adatom of platinum on the I4/mmm Pt₂Si(110) surface with silicon as the topmost layer, ideal surface with the energetically preferred termination; RPBE + transition-state theory with r2SCAN vibrations (remark: the same calculation in r2SCAN missed its lab check on pure metals' adatoms; the barrier is too low for transition-state theory); log10 of the defect's own diffusion coefficient in cm²/s at 300 °C (along [-110]): -4.0; log10 of the surface mass-transport diffusivity δD in cm³/s at 100 °C (along [-110], stoichiometric crystal): -18.9; log10 of the surface mass-transport diffusivity δD in cm³/s at 300 °C (along [-110], stoichiometric crystal): -16.0; log10 of the surface mass-transport diffusivity δD in cm³/s at 400 °C (along [-110], stoichiometric crystal): -15.2
the Pd vacancy on Pd-terminated Fe2P-type Pd2Si(11-20), ideal cut, lowest-energy termination; RPBE + transition-state theory with r2SCAN vibrations (remark: the same calculation in r2SCAN missed its lab check on pure metals' adatoms; the vibrations may not be converged with the k-points; this ideal face wouldn't be stable in equilibrium; the crystal distorts easily, so it may depend on the cell; may be far off, as the crystal is nearly unstable); log10 of the defect's own diffusion coefficient in cm²/s at 300 °C (along [001]): -12.0
single silicon atom adsorbed on the Ir/Si-terminated (010) face of IrSi in the MnP structure, ideal truncation of the bulk crystal; RPBE + transition-state theory with r2SCAN vibrations (remark: the same calculation in r2SCAN missed its lab check on pure metals' adatoms; the perfect crystal would probably distort at 0 K; this ideal face wouldn't be stable in equilibrium; the crystal distorts easily, so it may depend on the cell); log10 of the defect's own diffusion coefficient in cm²/s at 300 °C (across [100]): -9.6
silicon vacancy defect on the (101̄0) surface (Si termination) of C40-structured TaSi₂, terminating atoms displaced, lowest energy found at the periodicity of the truncated bulk; PBEsol + transition-state theory with r2SCAN vibrations (remark: the same calculation in r2SCAN missed its lab check on pure metals' adatoms; a lower form of the defect may exist; this form of the face wouldn't be stable in equilibrium); log10 of the defect's own diffusion coefficient in cm²/s at 300 °C (along [010]): -11.4